compound, case, functional, boron-11 quadrupole coupling constant (QCC) [MHz], site spin magnetisation (Voronoi-cell integration) [electrons]
GaN, "B_{Ga}–Li_{Ga} pair, charge -1, spin 1/2, about C1 symmetry, nucleus: B with 4 N at 1.61 to 1.66 Å, part of the defect, 1.61 Å from the atom with the most spin", r2SCAN on HSE06 geometries, 0.23, -0.015
3C-CSi, "Al_{Si}–B_{C} pair, 3C polytype, charge -1, spin 1/2, about C3v symmetry, nucleus: B with 3 Si at 1.91 Å and 1 Al at 2.13 Å, part of the defect and with the most spin", r2SCAN on HSE06 geometries, 2.26, 0.469